{"compound": "Au5CdSi", "space_group": "P4/mmm", "method": "phonons alone in r2SCAN, at 300 K", "mean free path of electrons at 300 K in r2SCAN [nm]": 9.8}
{"compound": "AlNbTiB6", "space_group": "P-6m2", "method": "phonons alone in r2SCAN, at 300 K", "mean free path of electrons at 300 K in r2SCAN [nm]": 13.2}
{"compound": "LuCuAl4", "space_group": "I4/mmm", "method": "phonons alone in r2SCAN, at 300 K", "mean free path of electrons at 300 K in r2SCAN [nm]": 18.1}
{"compound": "TlHf2C", "space_group": "R-3m", "method": "phonons alone in r2SCAN, at 300 K", "mean free path of electrons at 300 K in r2SCAN [nm]": 16.3}